Computed values

We ran HSE06 on r2SCAN geometries on a Ga atom (neighbours O at 1.81, 1.84 and 1.89 Å; nearest metal In at 2.95 Å; 1.78 Å from the defect) with the most spin in its sphere at an O vacancy (charge +1; the missing O was bonded to 3 In and 1 Ga; nearest metals Ga at 1.8 Å, In at 2.3 Å, In at 2.4 Å, In at 3.2 Å and In at 3.7 Å) in amorphous In-Ga oxide (In:Ga = 3:1) (remark: not checked against measurements; a learned potential made the glass; it may ionize in a larger cell; this method's Ga and In couplings were 30 to 70% too small in two measured radicals; the isotropic part lacks core polarization; this form is never the stable one in HSE06) and found that its Fermi contact term of the ⁶⁹Ga nucleus is 1477 MHz, its ⁶⁹Ga principal hyperfine coupling (smallest in magnitude) is 1422 MHz, its principal value of A(⁶⁹Ga) with the second-largest magnitude is 1424 MHz and its gallium-69 principal hyperfine parameter A of largest magnitude is 1586 MHz.
We ran harmonic transition-state theory on r2SCAN+rVV10//rev-vdW-DF2 on scission of surface-bound CCH2CH2CCCH2CHC into surface-bound CCH2CH2C and CCH2CHC on Ir(211) predosed with O to 3.7 atoms/nm² (surface cell area 1.09 nm²) (remark: the same calculation in rev-vdW-DF2 missed its lab check on clean surfaces' barriers) and found that its log10 of the reverse rate coefficient in s⁻¹ per surface site at 300 °C, for unit coverages of the reacting species is -0.2.
We ran r2SCAN+rVV10 + SOC on titanium substituting for molybdenum next to one hydrogen adatom in free-standing monolayer 2H-MoSe2 (remark: the same atoms are lower as another defect; such values missed their lab check) and found that its trap level E_t − E_v (0/-1) is 0.50 eV, its trap depth E_c − E_t (0/-1) is 0.97 eV and its (0/-1) charge transition level relative to the vacuum level is -4.98 eV.
When an O atom (bonded to 3 Ga; 3.42 Å from the defect) at an O vacancy holding one H (charge -1; as H on metal; the missing O was bonded to 3 Ga; nearest metals Ga at 1.7 Å, Ga at 1.8 Å, Ga at 2.5 Å, Ga at 3.0 Å and Ga at 3.7 Å) in amorphous-phase Ga2O3 is calculated with r²SCAN (remark: not checked against measurements; a learned potential made the glass; metals trap two of the electrons, and in HSE06 such forms are almost never as stable as charge +1; without the cell's charged background, about 0.2 eV higher per unit of positive charge; with the core hole its sign may differ), the initial-state oxygen 1s core-electron binding energy minus its mean value in the film without defects is -0.21 eV and the initial-state O 1s core-level shift (CLS) from the same atom's binding energy in the pristine structure is -0.01 eV.
When a free-standing (001) film of 6 cation layers cut from monoclinic (P21/c) HfO2 (with 2 HCl taken up on each face per 26 Å² cell) is calculated with one-shot HSE06 on r2SCAN+rVV10 orbitals and geometries (remark: this method missed its lab check; sensitive to the arrangement of H; the k-mesh can miss a band edge), the ionisation energy from the bulk band edge (mean of both faces) is 9.69 eV.
We ran r2SCAN ΔSCF on r2SCAN+rVV10 geometries on a surface O atom (bonded to 2 Al, and to Si of the adsorbate; 0.1 Å above the adsorbate-free surface's top heavy atom; one of 3 alike) beside reacted SiBr4 (split into Br3Si (on Al and O) and Br (on Al)) on clean α-Al2O3(0001) (at a coverage of 0.73/nm²) (remark: its lab check passed, but had no case like this; other products may be lower) and found that its O 1s binding energy (referenced to the vacuum level of the adsorbate-free surface, calibrated to one measured line) is 536.83 eV, its XPS chemical shift of O 1s from the substrate component is 1.50 eV, its O 1s core-level shift excluding final-state screening, relative to the same line of the substrate is 1.46 eV and its final-state term of ΔE_B(O 1s) relative to the substrate peak is 0.04 eV.
We ran harmonic transition-state theory on r2SCAN+rVV10//rev-vdW-DF2 on the dissociation of adsorbed CH2CCHCCH2 into adsorbed CH2CCHCCH and H on Mo(111) (remark: the same calculation in rev-vdW-DF2 missed its lab check on barriers) and found that its base-10 logarithm of the forward reaction rate constant in s⁻¹ at 200 °C is 10.5, its base-10 logarithm of the forward reaction rate constant in s⁻¹ at 300 °C is 10.9, its base-10 logarithm of the forward reaction rate constant in s⁻¹ at 400 °C is 11.2 and its log10 of the reverse rate coefficient in s⁻¹ per surface site at 300 °C, for unit coverages of the reacting species is 5.6.
We ran LDA on layered hexagonal phase of GaN with a lutetium cation fraction of 16.7%, constrained to stay flat (in-plane lattice fixed to that of wurtzite (0001) at +2% biaxial strain, one Ga40Lu8N48 special quasirandom structure) (remark: not checked against measurements) and found that its unit-cell dimension a is 3.302 angstrom and its lattice parameter c is 4.796 angstrom.
We ran PBE0-D3(BJ) on the gas-phase reaction TiCl3(OEt) → TiCl3(OH) + C2H4 and found that its absolute wavenumber of the transition state's imaginary normal mode is 1119 cm⁻¹, its C-H distance of the breaking bond at the TS is 1.235 angstrom, its O-C distance of the breaking bond at the TS is 2.192 angstrom and its O···H separation in the TS structure for the nascent bond is 1.559 angstrom.
We ran ωB97M-V//ωB97X-D3(BJ) on the gas-phase dissociative ionization e⁻ + Ru(EtCp)Me → RuMe + EtCp⁺ + 2 e⁻ (remark: not checked against measurements; a ground state's spin is unsure) and found that its minimum energy thermochemically required for the reaction at 0 K is 11.82 eV.
When the gas-phase reaction SiH3OC(CF3)(CHC(CF3)(O)) → SiH2OC(CF3)(CHC(CF3)(O)) + H is calculated with ωB97M(2)//PBE0-D3(BJ), the molar reaction enthalpy at 298 K is 173.7 kJ/mol.
We ran r2SCAN + harmonic transition-state theory on oxygen vacancy near the a-SiO2/a-InGaZnO4 interface (1.2 Å into the amorphous InGaZnO4 from interface 2, total charge +2, reaction: H in the O vacancy + H on a nearby anion → the vacancy + H2) (remark: one path at one site in one model; the bonds that change differ from those named; may include a change elsewhere in the stack; only H's modes are counted; no tunnelling; not checked against measurements) and found that its KIE (k_H/k_D) of the reverse reaction at 125 °C is 1.9 and its KIE (k_H/k_D) of the reverse reaction at 400 °C is 1.9.